Relaxed structures from a DFT study of an ordered monolayer of the amine C12H27N (R-NH2 → RNH2*, R = dodecyl) on bare tetragonal SrTiO3(001), TiO2-ended

They can include metastable forms, forms that only their symmetry keeps from distorting, and reference structures, such as a clean host or a free molecule. Many lattices were held, and may come from another functional. Learned potentials proposed many of the starting structures, and made any amorphous part.

A slab (36 C, 81 H, 3 N, 32 O, 8 Sr and 12 Ti atoms), relaxed in rev-vdW-DF2 with the first 20 atoms held:
172
Lattice="5.5023 0 0 0 11.0046 0 0 0 42" pbc="T T F"
O 1.368 1.44 1.019
O 4.113 1.425 1.011
O 1.376 4.192 1.007
O 4.133 4.176 1
O 1.368 6.943 1.019
O 4.113 6.927 1.011
O 1.376 9.694 1.007
O 4.133 9.678 1
Ti 2.747 2.672 1.094
Ti 5.495 5.42 1.092
Ti 2.747 8.175 1.094
Ti 5.495 10.922 1.092
Sr 5.501 2.709 2.84
Sr 2.739 5.46 2.839
Sr 5.501 8.211 2.84
Sr 2.739 10.963 2.839
O 5.492 0.015 2.94
O 2.755 2.787 2.94
O 5.492 5.518 2.94
O 2.755 8.289 2.94
O 1.536 1.252 4.896
O 4.293 1.561 4.915
Ti 2.759 2.689 4.937
O 3.953 4.312 4.91
Ti 5.472 5.443 4.935
O 1.517 6.747 4.903
O 4.278 7.063 4.882
Ti 2.751 8.196 4.884
O 1.23 9.5 4.909
O 3.972 9.806 4.946
Ti 5.489 10.959 4.941
O 1.214 4.006 4.966
O 0.032 0.01 6.88
O 2.782 2.728 6.9
Sr 2.716 5.488 6.943
O 5.411 5.531 6.903
O 2.748 8.179 6.854
Sr 0 8.278 6.907
Sr 2.752 0.031 6.986
Sr 5.501 2.765 7.001
Ti 2.745 8.303 8.685
O 4.138 9.527 8.719
Ti 0.001 0.083 8.811
Ti 2.756 2.869 8.823
O 1.395 4.114 8.807
Ti 5.475 5.629 8.827
O 1.336 6.874 8.799
O 1.339 1.341 8.877
O 4.102 1.285 8.867
O 4.153 4.059 8.935
O 1.414 9.582 8.855
O 4.06 6.819 9.012
H 5.091 9.393 10.563
H 2.545 1.322 10.761
N 2.651 2.31 11.029
N 5.256 10.326 10.97
H 0.108 4.397 11.113
N 0.253 5.411 11.068
H 2.337 5.363 11.088
H 4.36 10.649 11.35
H 4.689 2.224 11.361
H 1.762 2.613 11.44
H 4.955 5.868 11.517
H 1.721 9.943 11.473
H 1.627 6.896 11.597
C 1.528 5.801 11.7
C 3.789 2.546 11.918
C 0.81 10.315 11.978
H 3.871 3.636 12.068
H 1.014 0.353 12.281
H 0.346 8.429 12.948
H 3.636 0.76 13.143
H 1.477 4.279 13.233
C 1.607 5.379 13.17
C 0.514 9.487 13.23
C 3.708 1.857 13.28
H 3.77 5.354 13.388
H 0.333 1.877 13.672
H 0.741 5.812 13.711
H 5.073 9.842 13.69
H 2.771 2.162 13.788
H 2.578 9.189 13.792
C 2.888 5.762 13.918
H 3.012 6.863 13.916
C 4.899 2.188 14.178
C 1.652 9.604 14.239
H 4.971 3.285 14.299
H 1.86 10.678 14.414
H 2.724 4.141 15.339
H 4.713 0.439 15.446
C 2.881 5.238 15.359
H 1.23 7.853 15.457
C 4.834 1.535 15.558
H 5.026 5.128 15.649
C 1.405 8.939 15.591
H 1.466 1.44 15.896
H 2.002 5.654 15.89
H 0.479 9.347 16.041
H 3.927 1.889 16.087
H 3.502 8.763 16.07
C 4.142 5.541 16.172
H 4.302 6.636 16.221
C 0.565 1.825 16.414
H 0.706 2.922 16.492
C 2.582 9.169 16.537
H 2.753 10.26 16.632
H 3.907 3.873 17.531
C 4.082 4.966 17.59
H 0.333 0.132 17.746
C 0.495 1.225 17.818
H 0.717 4.804 17.908
H 2.247 7.479 17.854
C 2.422 8.57 17.931
H 2.631 1.079 18.136
H 3.201 5.383 18.117
H 5.11 1.629 18.344
H 4.542 8.414 18.31
C 5.337 5.229 18.425
H 1.52 8.992 18.416
H 0.015 6.32 18.487
C 1.746 1.501 18.653
H 1.919 2.594 18.705
C 3.646 8.836 18.807
H 3.821 9.929 18.861
H 5.065 3.557 19.775
C 5.251 4.648 19.838
H 1.495 10.844 20.019
C 1.672 0.932 20.07
H 1.879 4.468 20.173
H 3.362 7.183 20.176
C 3.546 8.274 20.223
H 3.807 0.774 20.385
H 4.369 5.075 20.355
H 0.175 8.109 20.532
H 0.79 1.358 20.587
C 0.996 4.898 20.685
H 2.664 8.71 20.731
H 1.185 5.988 20.75
C 2.926 1.207 20.9
H 3.105 2.299 20.94
C 4.801 8.545 21.052
H 4.985 9.637 21.089
H 0.698 3.227 22.026
C 0.898 4.314 22.095
C 2.851 0.652 22.322
H 2.679 10.563 22.281
H 3.023 4.109 22.419
H 4.542 6.905 22.442
C 4.739 7.995 22.476
H 4.982 0.502 22.64
H 0.021 4.749 22.615
H 1.372 7.808 22.724
H 1.965 1.077 22.835
C 2.15 4.54 22.944
H 2.348 5.625 23.021
H 3.877 8.442 23.01
C 4.102 0.935 23.154
H 4.278 2.027 23.19
C 0.518 8.251 23.271
H 0.713 9.34 23.307
H 1.837 2.852 24.29
C 2.039 3.934 24.342
C 4.015 0.382 24.576
H 3.846 10.297 24.568
H 0.28 6.603 24.678
C 0.471 7.689 24.69
H 2.965 4.074 24.923
H 1.215 4.395 24.912
H 4.938 0.574 25.145
H 3.18 0.842 25.13
H 1.419 7.856 25.226
H 5.169 8.16 25.279

A slab (36 C, 81 H, 3 N, 32 O, 8 Sr and 12 Ti atoms), relaxed in rev-vdW-DF2 with the first 20 atoms held:
172
Lattice="5.5023 0 0 0 11.0046 0 0 0 42" pbc="T T F"
O 1.368 1.44 1.019
O 4.113 1.425 1.011
O 1.376 4.192 1.007
O 4.133 4.176 1
O 1.368 6.943 1.019
O 4.113 6.927 1.011
O 1.376 9.694 1.007
O 4.133 9.678 1
Ti 2.747 2.672 1.094
Ti 5.495 5.42 1.092
Ti 2.747 8.175 1.094
Ti 5.495 10.922 1.092
Sr 5.501 2.709 2.84
Sr 2.739 5.46 2.839
Sr 5.501 8.211 2.84
Sr 2.739 10.963 2.839
O 5.492 0.015 2.94
O 2.755 2.787 2.94
O 5.492 5.518 2.94
O 2.755 8.289 2.94
O 1.538 1.245 4.927
O 4.302 1.558 4.913
O 1.215 3.999 4.925
O 3.962 4.323 4.901
Ti 5.478 5.429 4.89
O 1.522 6.747 4.911
O 4.28 7.067 4.931
Ti 2.739 8.189 4.943
O 1.214 9.503 4.893
O 3.965 9.819 4.934
Ti 5.478 10.942 4.892
Ti 2.759 2.684 4.962
O 2.82 2.773 6.89
O 5.492 5.489 6.876
O 2.705 8.277 6.894
O 0.025 10.982 6.881
Sr 5.489 2.74 6.996
Sr 2.724 5.484 6.97
Sr 5.466 8.245 6.956
Sr 2.728 11 6.979
Ti 5.446 5.535 8.711
Ti 5.441 11 8.718
O 1.393 1.38 8.801
O 1.456 4.15 8.822
O 4.13 6.841 8.808
Ti 2.673 8.28 8.831
O 4.173 9.596 8.819
O 4.168 1.334 8.859
Ti 2.679 2.753 8.865
O 1.364 6.879 8.877
O 4.235 4.093 8.962
O 1.414 9.653 8.954
H 5.069 3.637 10.625
N 2.604 2.612 11.076
H 2.874 6.997 11.143
N 2.823 8.019 11.069
H 2.125 0.595 11.225
H 1.632 2.977 11.26
H 4.871 8.258 11.339
H 3.262 3.31 11.437
H 1.916 8.325 11.438
H 3.927 9.741 11.437
H 3.825 0.961 11.497
N 5.5 3.611 11.569
H 0.246 5.692 11.563
C 2.8 1.309 11.729
C 3.941 8.686 11.755
H 5.087 2.867 12.131
C 5.492 4.886 12.281
H 4.495 5.159 12.705
H 2.031 4.782 12.944
C 2.571 1.302 13.251
C 3.907 8.596 13.279
C 1.026 4.843 13.403
H 1.553 1.676 13.473
H 2.594 0.253 13.604
H 3.992 7.54 13.602
H 2.92 8.951 13.638
H 0.495 9.066 13.61
H 4.938 10.476 13.564
H 3.576 3.172 13.691
H 4.616 1.735 13.783
H 1.161 6.957 13.883
C 5.005 9.435 13.935
C 3.604 2.119 14.03
H 0.89 3.894 13.958
C 0.995 5.993 14.402
H 5.495 6.058 14.87
H 3.053 5.758 15.01
C 2.053 5.8 15.487
C 4.939 9.433 15.462
C 3.458 2.11 15.553
H 0.413 0.337 15.769
H 2.46 2.496 15.836
H 5.024 8.394 15.833
H 3.939 9.787 15.783
H 1.511 9.961 15.78
H 3.501 1.07 15.928
H 0.037 2.58 15.894
H 4.478 3.993 15.865
H 1.903 4.809 15.959
H 2.225 7.864 16.12
C 0.512 10.297 16.121
C 4.548 2.948 16.227
C 2.065 6.869 16.575
H 4.128 6.573 17.139
H 1.07 6.908 17.064
C 3.136 6.611 17.632
C 0.467 10.265 17.65
C 4.51 2.942 17.755
H 2.548 10.773 17.936
H 1.46 1.157 17.978
H 1.105 3.413 18.003
H 0.042 4.825 18.038
H 0.557 9.217 17.996
H 4.976 10.614 17.996
H 4.578 1.9 18.122
H 3.53 3.321 18.104
H 2.978 5.607 18.073
C 1.559 0.105 18.306
H 3.326 8.656 18.312
C 0.128 3.775 18.382
C 3.17 7.651 18.749
H 2.181 7.684 19.248
H 5.239 7.345 19.291
C 1.549 0.043 19.833
C 4.251 7.376 19.792
C 0.139 3.741 19.91
H 3.638 0.537 20.081
H 2.24 4.209 20.131
H 0.566 0.389 20.209
H 2.559 1.931 20.158
H 1.177 5.62 20.191
H 4.095 6.369 20.222
H 1.645 9.994 20.159
H 0.221 2.692 20.253
H 4.668 4.106 20.292
C 2.659 0.875 20.476
C 1.268 4.568 20.526
H 4.461 9.413 20.484
C 4.288 8.409 20.916
H 3.293 8.454 21.402
H 0.841 8.054 21.481
C 2.684 0.803 22.002
C 5.353 8.123 21.973
C 1.306 4.528 22.055
H 4.778 1.294 22.209
H 3.405 5.013 22.225
H 3.701 2.685 22.315
H 2.33 6.411 22.312
H 2.786 10.752 22.319
H 1.711 1.147 22.406
H 1.401 3.479 22.395
H 5.166 7.128 22.423
H 0.339 4.889 22.458
C 3.809 1.63 22.626
C 2.443 5.363 22.646
H 0.098 10.166 22.616
C 5.412 9.179 23.076
H 4.42 9.251 23.56
H 1.972 8.795 23.677
C 0.973 8.893 24.135
C 3.849 1.539 24.15
C 2.505 5.312 24.171
H 4.024 0.503 24.482
H 2.693 4.286 24.527
H 2.893 1.868 24.592
H 4.648 2.168 24.574
H 1.556 5.65 24.617
H 3.307 5.956 24.567
H 0.761 7.952 24.667
H 1.027 9.698 24.884

A slab (36 C, 81 H, 3 N, 32 O, 8 Sr and 12 Ti atoms), relaxed in rev-vdW-DF2 with the first 20 atoms held:
172
Lattice="-5.5023 5.5023 0 -5.5023 -5.5023 0 0 0 42" pbc="T T F"
O -6.892 -4.077 1.011
O -4.134 -4.062 1.019
O -9.629 -1.311 1.007
O -6.871 -1.326 1
O -4.126 -1.31 1.007
O -1.369 -1.326 1
O -6.892 1.425 1.011
O -4.134 1.44 1.019
Ti -5.509 -0.082 1.092
Ti -8.258 2.672 1.094
Ti -2.755 2.672 1.094
Ti -5.51 5.42 1.092
Sr -5.503 -2.794 2.84
Sr -8.266 -0.042 2.839
Sr -2.763 -0.042 2.839
Sr -5.503 2.709 2.84
O -5.512 -5.487 2.94
O -8.249 -2.715 2.94
O -2.747 -2.715 2.94
O -5.512 0.015 2.94
O -6.729 -3.961 4.913
O -4.283 -1.513 4.92
O -7.046 -1.204 4.874
O -1.54 -1.202 4.891
Ti -5.514 -0.063 4.931
O -3.989 1.246 4.944
O -6.735 1.549 4.906
Ti -8.24 2.699 4.897
Ti -2.738 2.713 4.926
O -4.286 3.995 4.919
Ti -5.523 5.446 4.937
O -9.482 1.251 4.95
O -8.206 -2.714 6.871
O -5.583 -0.053 6.875
Sr -2.748 0.005 6.943
O -0.05 -0.035 6.9
O -8.192 2.804 6.884
Sr -5.501 -2.784 6.973
Sr -8.265 -0.025 6.967
Sr -5.473 2.731 6.952
O -4.165 1.373 8.702
Ti -8.251 2.675 8.718
O -4.128 -4.074 8.796
Ti -8.204 -2.656 8.792
O -9.605 -1.361 8.825
Ti -5.393 0.016 8.784
Ti -0.106 -0.049 8.831
O -6.872 -1.418 8.912
O -4.097 -1.346 8.852
O -1.402 1.341 8.852
O -6.908 1.368 8.873
O -6.857 4.104 8.993
H -3.121 1.338 10.816
H -6.63 -0.483 10.908
H -9.602 0.063 10.943
N -3.206 2.353 10.943
H -4.202 2.592 10.874
H -5.163 -4.186 11.034
N -5.715 -0.032 11.029
N -10.599 0.292 11.045
H -5.873 0.925 11.359
H -4.843 -1.845 11.539
H -3.787 -0.461 11.742
C -4.826 -0.803 11.905
H -7.006 -2.926 12.12
H -5.663 4.098 12.132
C -8.081 -2.674 12.173
H -8.142 -1.569 12.189
C -5.699 5.197 12.243
H -1.269 -0.039 12.251
C -5.192 -0.72 13.384
H -3.173 1.149 13.372
C -3.194 2.25 13.446
H -6.185 -1.174 13.538
H -9.455 -0.133 13.504
C -10.53 0.133 13.55
H -4.263 2.538 13.491
H -5.059 -4.263 13.6
H -5.304 0.344 13.67
H -3.991 -2.424 14.015
H -3.203 -0.863 14.236
C -4.18 -1.377 14.324
H -6.933 -3.156 14.673
C -7.988 -2.825 14.725
H -7.957 -1.721 14.789
H -5.673 3.957 14.778
C -5.635 5.063 14.834
H -1.184 -0.106 14.925
C -4.662 -1.338 15.773
H -5.552 -1.982 15.873
H -3.173 1.016 15.927
H -9.306 -0.338 15.985
H -5.017 -0.313 16.002
C -3.118 2.118 15.998
H -4.816 -4.402 16.111
C -10.358 -0.006 16.082
H -4.165 2.471 16.08
H -3.259 -2.765 16.63
C -3.636 -1.742 16.829
H -2.753 -1.079 16.762
H -6.813 -3.395 17.167
C -7.843 -2.999 17.254
H -7.735 -1.898 17.298
H -5.521 3.885 17.38
C -5.421 4.987 17.411
H -0.945 -0.124 17.547
C -4.233 -1.665 18.233
H -5.079 -2.372 18.307
H -4.683 -0.661 18.374
H -9.044 -0.504 18.492
H -3.041 0.898 18.523
C -10.071 -0.11 18.618
H -9.97 0.992 18.631
C -2.951 2 18.559
H -3.983 2.387 18.663
H -2.401 -1.229 19.298
H -8.325 2.559 19.281
C -3.255 -1.927 19.375
H -6.601 -3.507 19.662
C -7.624 -3.102 19.778
H -7.506 -2.001 19.796
H -5.261 3.83 19.959
C -5.128 4.93 19.966
H -0.639 -0.15 20.103
C -3.92 -1.769 20.742
H -4.766 -2.477 20.819
H -4.377 -0.761 20.805
H -8.741 -0.581 21.03
H -2.781 0.824 21.102
C -2.694 1.926 21.112
C -9.76 -0.167 21.158
H -9.639 0.933 21.156
H -3.724 2.311 21.234
H -2.126 -1.273 21.845
C -2.983 -1.966 21.932
H -8.051 2.517 21.903
H -6.316 -3.548 22.17
C -7.34 -3.147 22.303
H -7.23 -2.045 22.297
C -10.32 -0.605 22.513
H -4.938 3.796 22.529
H -0.335 -0.192 22.635
H -4.546 -2.433 23.349
C -3.686 -1.744 23.27
H -4.122 -0.725 23.286
H -8.43 -0.547 23.574
C -9.461 -0.164 23.698
H -2.448 0.801 23.676
H -9.375 0.939 23.688
C -2.375 1.904 23.659
H -3.409 2.278 23.793
H -1.908 -1.25 24.394
C -2.78 -1.92 24.489
H -7.869 2.556 24.495
H -5.982 -3.517 24.68
C -7.007 -3.131 24.827
H -6.919 -2.029 24.794
C -10.007 -0.612 25.056
H -4.586 3.788 25.071
H -5.537 5.268 25.173
C -3.504 -1.641 25.806
H -3.924 -0.622 25.816
H -4.343 -2.34 25.956
H -8.12 -0.496 26.15
C -9.158 -0.135 26.234
C -2.019 1.93 26.196
H -2.025 0.833 26.284
H -9.122 0.965 26.276
H -3.049 2.282 26.369
H -2.831 -1.737 26.672
H -6.893 -3.176 27.009
H -9.559 -0.492 27.194

A slab (12 C, 27 H, 1 N, 16 O, 4 Sr and 6 Ti atoms), relaxed in rev-vdW-DF2 with the first 10 atoms held:
66
Lattice="5.5023 0 0 0 5.5023 0 0 0 42" pbc="T T F"
O 1.368 1.44 1.019
O 4.113 1.425 1.011
O 1.376 4.192 1.007
O 4.133 4.176 1
Ti 2.747 2.672 1.094
Ti 5.495 5.42 1.092
Sr 5.501 2.709 2.84
Sr 2.739 5.46 2.839
O 5.492 0.015 2.94
O 2.755 2.787 2.94
O 1.537 1.248 4.91
O 4.289 1.578 4.914
Ti 2.758 2.67 4.896
O 1.208 3.994 4.921
O 3.948 4.327 4.923
Ti 5.481 5.417 4.948
O 0 0.029 6.894
O 2.748 2.777 6.878
Sr 5.501 2.689 6.977
Sr 2.731 5.459 6.983
Ti 2.741 2.67 8.72
O 1.367 1.448 8.837
Ti 5.486 5.386 8.838
O 4.102 1.421 8.875
O 1.393 4.175 8.891
O 4.126 4.153 8.851
N 0.096 0.297 11.033
H 0.876 0.962 10.958
H 4.746 0.841 11.209
H 4.506 3.266 11.257
H 1.217 4.197 11.757
C 0.322 4.77 12.059
C 4.627 3.834 12.197
H 3.706 4.441 12.315
H 3.39 1.351 12.767
H 0.536 5.233 13.043
H 0.183 2.282 13.275
C 4.777 2.905 13.401
C 3.574 1.995 13.652
H 2.663 2.615 13.762
H 4.954 3.512 14.311
H 2.471 4.997 14.273
H 4.687 0.541 14.806
C 3.748 1.122 14.896
C 2.588 0.162 15.148
H 1.643 0.738 15.22
H 3.883 1.777 15.779
H 1.487 3.184 15.773
H 3.704 4.243 16.337
C 2.758 4.817 16.408
C 1.598 3.851 16.65
H 0.653 4.427 16.713
H 0.479 1.379 17.268
H 2.872 5.482 17.285
H 2.7 2.425 17.845
C 1.758 3.003 17.912
C 0.592 2.043 18.148
H 5.151 2.622 18.215
H 1.87 3.667 18.791
H 4.941 5.065 18.774
H 1.687 0.61 19.336
C 0.748 1.19 19.407
C 5.075 0.24 19.634
H 4.135 0.8 19.764
H 0.866 1.854 20.283
H 5.22 5.12 20.531

A slab (12 C, 27 H, 1 N, 16 O, 4 Sr and 6 Ti atoms), relaxed in rev-vdW-DF2 with the first 10 atoms held:
66
Lattice="5.5023 0 0 0 5.5023 0 0 0 42" pbc="T T F"
O 1.368 1.44 1.019
O 4.113 1.425 1.011
O 1.376 4.192 1.007
O 4.133 4.176 1
Ti 2.747 2.672 1.094
Ti 5.495 5.42 1.092
Sr 5.501 2.709 2.84
Sr 2.739 5.46 2.839
O 5.492 0.015 2.94
O 2.755 2.787 2.94
O 1.543 1.245 4.907
O 4.296 1.58 4.905
Ti 2.752 2.673 4.894
O 1.211 3.994 4.931
O 3.95 4.327 4.92
Ti 5.471 5.425 4.947
O 5.501 0.023 6.894
O 2.779 2.752 6.876
Sr 5.483 2.719 6.984
Sr 2.696 5.474 6.976
Ti 2.676 2.736 8.718
O 1.412 1.402 8.826
Ti 5.385 5.479 8.838
O 4.137 1.359 8.907
O 1.45 4.135 8.86
O 4.184 4.091 8.854
H 0.976 0.888 10.939
N 0.311 0.109 11.034
H 0.856 4.763 11.221
H 3.306 4.501 11.292
H 4.211 1.237 11.743
C 4.792 0.354 12.063
C 3.868 4.653 12.232
H 4.484 3.743 12.376
H 1.386 3.417 12.805
H 5.26 0.595 13.039
H 2.304 0.224 13.28
C 2.929 4.823 13.426
C 2.022 3.619 13.691
H 2.645 2.712 13.82
H 5.007 2.533 14.32
H 3.529 5.018 14.337
H 0.561 4.749 14.82
C 1.141 3.811 14.927
C 0.176 2.656 15.191
H 0.748 1.71 15.269
H 3.183 1.587 15.836
H 1.79 3.957 15.812
H 4.271 3.791 16.38
C 4.837 2.841 16.454
C 3.861 1.691 16.706
H 4.427 0.74 16.762
H 1.383 0.6 17.34
H 0.004 2.954 17.328
H 2.459 2.808 17.917
C 3.026 1.858 17.976
C 2.054 0.703 18.216
H 2.622 5.256 18.276
H 3.699 1.96 18.849
H 5.061 5.087 18.845
H 0.642 1.811 19.421
C 1.209 0.863 19.481
C 0.244 5.201 19.701
H 0.792 4.251 19.815
H 1.88 0.964 20.354
H 5.133 5.344 20.605

A slab (12 C, 27 H, 1 N, 16 O, 4 Sr and 6 Ti atoms), relaxed in rev-vdW-DF2 with the first 10 atoms held:
66
Lattice="5.5023 0 0 0 5.5023 0 0 0 42" pbc="T T F"
O 1.368 1.44 1.019
O 4.113 1.425 1.011
O 1.376 4.192 1.007
O 4.133 4.176 1
Ti 2.747 2.672 1.094
Ti 5.495 5.42 1.092
Sr 5.501 2.709 2.84
Sr 2.739 5.46 2.839
O 5.492 0.015 2.94
O 2.755 2.787 2.94
O 1.536 1.25 4.916
O 4.288 1.576 4.919
Ti 2.757 2.672 4.894
O 1.209 3.994 4.912
O 3.949 4.326 4.917
Ti 5.479 5.416 4.948
O 0.003 0.008 6.895
O 2.752 2.793 6.876
Sr 5.502 2.693 6.975
Sr 2.725 5.461 6.983
Ti 2.736 2.675 8.716
O 1.376 1.45 8.825
O 4.108 1.402 8.842
Ti 5.464 5.395 8.84
O 4.142 4.135 8.875
O 1.409 4.18 8.897
H 0.727 1.161 10.873
N 0.187 0.301 11.039
H 3.184 4.551 11.245
H 0.841 5.091 11.379
H 3.958 1.327 11.568
C 4.582 0.515 11.981
C 3.735 4.763 12.18
H 4.401 3.894 12.352
H 1.271 3.487 12.757
H 4.966 0.853 12.964
H 2.152 0.313 13.221
C 2.79 4.921 13.371
C 1.899 3.708 13.644
H 2.532 2.811 13.789
H 4.894 2.597 14.288
H 3.385 5.132 14.282
H 0.411 4.832 14.744
C 1.007 3.907 14.872
H 0.651 1.804 15.244
C 0.064 2.739 15.156
H 3.087 1.645 15.813
H 1.65 4.084 15.757
H 4.145 3.869 16.335
C 4.723 2.926 16.418
C 3.762 1.767 16.682
H 4.339 0.824 16.751
H 1.283 0.669 17.338
H 5.392 3.056 17.29
C 2.925 1.941 17.95
H 2.35 2.886 17.881
C 1.961 0.782 18.206
H 2.534 5.338 18.269
H 3.597 2.058 18.822
H 4.98 5.157 18.876
H 0.557 1.894 19.415
C 1.129 0.95 19.478
C 0.17 5.287 19.724
H 0.724 4.341 19.848
H 1.808 1.062 20.344
H 5.067 5.44 20.631
